DFT results

r²SCAN run on MgHf3N4 in Pm-3m finished: cell volume per atom = 11.2 Å³/atom
HSE06+D3 run on Ga6TeSe4S4 in Pmmn finished: cell volume per atom = 23.9 Å³/atom
r²SCAN run on BaZn3S4 in I-42m finished: cell volume per atom = 22.3 Å³/atom
HSE06+D3 run on ordered Hf0.5Ti0.5S3 in Pm finished: cell volume per atom = 18.5 Å³/atom